Calculated properties

Crystal  System  Method  Remark  Surface formation energy (mean of both faces) [J/m²]  Magnitude of the vacuum-level offset between the two faces [eV]
freestanding (210)-oriented brookite (Pbca) TiO₂ film 5 cation layers thick  Miller indices referred to a 9.2 × 5.4 × 5.1 Å cell, clean surface  PBEsol on r²SCAN+rVV10 geometries  not checked against measurements  0.8  0.00